First-principles data

With DFT (r2SCAN), we obtain for CoHf$_{2}$P (No. 59) a density ρ of 11.70 g cm⁻³, an energy above the convex hull of competing phases of 8 meV per atom, a cohesive energy per atom of 6.15 eV/atom and an electronic DOS g(E$_{F}$) of 0.46 per eV per atom.

With DFT (r2SCAN), we obtain for PbS$_{19}$Sn$_{2}$Zn$_{19}$ (No. 156) a density ρ of 4.51 g cm⁻³, an energy above the convex hull of competing phases of 29 meV per atom, a cohesive energy per atom of 3.16 eV/atom and an electronic DOS g(E$_{F}$) of 0.03 per eV per atom.